compound, space group, method, density [g/cm3], decomposition energy (negative if stable) [meV/atom], atomisation energy per atom [eV atom⁻¹]
In₆Al₆SbAs₁₁, P1, r2SCAN+rVV10, 4.84, 16, 3.57